Formula & Space group & Theory & Bulk modulus B [GPa] \\
\hline
tetragonal Fe₂Pt₃Cu & P4/mmm & DFT (r2SCAN) & 214 \\
orthorhombic Zn₂Sn & Cmcm & DFT (r2SCAN) & 68 \\
nevskite (bismuth monoselenide) & - & r2SCAN+rVV10 & 36 \\
hexagonal Mg₆RhSn₂ & P-62m & DFT (r2SCAN) & 54 \\